DFT results

Within r2SCAN+rVV10, trigonal TiSnPtSe₆ (P312) is found to have a formation enthalpy of -0.7 eV atom⁻¹.
Within DFT (PBEsol), CaGa2SiN4 (I-42m) (at 12 GPa) is found to have an εs of 12.
Within DFT (PBEsol), orthorhombic CdP₂ (-2.4% biaxial strain in the (001) plane) is found to have a lowest optical-branch frequency at the BZ center (negative for an imaginary mode) of 55.58 1/cm.
monoclinic Cd₂VO₄ (C2/m) was studied in HSE12, where its transverse sound velocity vt of the polycrystalline aggregate equals 2.611 km s⁻¹ and its Debye temperature (elastic) equals 371.4 K.
rhombohedral Ga₄C₃ (R-3m) (on the lattice of Al4C3) was studied in HSE06 hybrid DFT (remark: without LO-TO splitting), where its highest Γ-point phonon frequency equals 826 1/cm.
Within r2SCAN meta-GGA, tetragonal Al₄SnAs₂Se (I-42m) is found to have a formation enthalpy of -0.4 eV atom⁻¹.
Within r2SCAN+rVV10, monoclinic Y₇InO₁₂ (Pm) is found to have an atomic volume of 13 Å³ per atom.
orthorhombic Ag₂ZnSiSe₃S (Pmn2₁) was studied in PET-OMat-S+D3(BJ) (machine-learned potential), where its VRH shear modulus G equals 18.01 GPa, its E_VRH equals 49.06 GPa, its largest normal-mode wavenumber at the simulation cell's Brillouin-zone center equals 484.2 1/cm, its mixing energy relative to Ag₂ZnSiS₄ and Ag₂ZnSiSe₄ in the Pmn21 structure equals -4.339 meV per atom, its Hill-averaged Poisson ratio equals 0.362 and its longitudinal sound velocity vl (polycrystalline) equals 3.991 km s⁻¹.
tetragonal MgZnO₂ (P4/mmm) (+1% uniaxial strain along [110]) was studied in evGW0@r2SCAN, where its calculated energy gap equals 4.0 eV. Measurements on Mg0.5Zn0.5O (alloy) find a band gap of 4.5 eV (film, metastable solid solution).
cubic TiRuNiAl (F-43m) was studied in DFT-LDA, where its atomic volume equals 13 Å³ per atom.
Within HISS, 3R-CuAlO₂ (+3% biaxial strain in the (10-10) plane, other dimensions held) is found to have a calculated energy gap of 4.0 eV.
Na2Hf2O5 (C2/m) (+1.5% uniaxial strain along [100], other dimensions held) was studied in r2SCAN meta-GGA (remark: without LO-TO splitting), where its highest Γ-point phonon frequency equals 796 1/cm.
Within r2SCAN+D3(BJ), Nb2SSe3 (P3m1) is found to have a formation enthalpy of -1.1 eV atom⁻¹.
monoclinic Cd₃PBrI₂ (Pm) was studied in DFT (PBEsol), where its calculated smallest valence-to-conduction band gap at the same k-point equals 1.240 eV.
Within HSE06 hybrid DFT, tetragonal SrCd₂PtPb (I4mm) is found to have a bulk modulus B0 of 49 GPa.
Within PET-OMAD-S (machine-learned potential), NaCaBN2 (I-4m2) is found to have a lowest optical-branch frequency at the BZ center (negative for an imaginary mode) of 126.3 1/cm.